Simulation summary

Formula & Symmetry & Theory & K0 [GPa] \\
\hline
LaMnCuP₂ & I4̄m2 & r²SCAN & 90 \\
La2Au3In5 & Cmc21 & r²SCAN & 78 \\